{"formula": "U2PN2", "sg": "P-3m1, #164", "xc": "SevenNet-0 (machine-learned potential)", "V/N [Å^3/atom]": 16.2}